Q: What does TASK give for a lutetium substitutional on magnesium (Lu_Mg) in layered hexagonal MgMoN₂ (on 1 of 8 sublattice sites)?
A: The calculated widest gap near the Fermi level is 0.723 eV and the calculated gap between filled and empty levels is 0.000 eV.

Q: What does DFT (r2SCAN) give for the Ta₄WCr (110) surface (P4/mmm, No. 123) (t_film = 9.0 Å)?
A: The mean distance to the nearest neighbour is 2.630 Å, the distance between the film's outermost nuclei is 6.702 Å and the shortest distance between two atoms is 2.545 Å.

Task: estimate the HISS+SOC result for a sheet of PbAt2 (R-3m) (2 layers).
Answer: electron affinity 4.45 eV

Task: estimate the SevenNet-l3i5 (machine-learned potential) result for MoCoRhCu (I4̄m2, No. 119).
Answer: shear modulus (Hill average) 54.29 GPa, Young's modulus (Hill average) 150.4 GPa, energy of mixing from MoRh2Cu and MoCo2Cu in the I4/mmm structure 18.57 meV/atom, Poisson's ratio (Hill average) 0.385, longitudinal speed of sound in a polycrystal 5.306 km/s and transverse speed of sound in a polycrystal 2.294 km/s

Q: What does PET-MAD-S 1.6 (machine-learned potential) give for InGa₃N₂As₂ (R3m, No. 160)?
A: The energy of formation is -0.05 eV/atom.

Task: estimate the DFT (r2SCAN) result for BaZnGa (Pnma, No. 62).
Answer: density of states within about 0.4 eV of the Fermi level 0.633 states/eV per atom

Q: What does DFT (r2SCAN) give for a carbon substitutional on oxygen (C_O) in eta-carbide-type Ti₃Cu₃O (on 1 of 4 sublattice sites)?
A: The lattice constant a is 11.19 Å, the mean distance from the doped site to its 6 nearest neighbours is 2.090 Å and the change in volume per atom is 0.574 %.

Q: What does hybrid DFT (HSE06) give for a neutral nickel monovacancy (V_Ni) (site 4 of 4) in TiMoNi₄Si₉ (Cm, No. 8) (45-atom supercell, referenced to the pure elements) (remark: doubtful: it includes the strain energy of another functional's geometry)?
A: The defect formation energy is 2.50 eV.